Calculated properties

r2SCAN+rVV10 run on a free-standing (100) film of 6 cation layers cut from monoclinic (P21/c) Hf0.5Zr0.5O2, Hf and Zr in alternate planes, 1×2 cell, bare (remark: not checked against measurements) finished: surface stress along the cell's 5.21 Å edge (positive if tensile) = 0.76 N/m, surface stress perpendicular to the cell's 5.21 Å edge (positive if tensile) = -0.53 N/m, magnitude of the shear surface stress along the cell's 5.21 Å edge = 0.00 N/m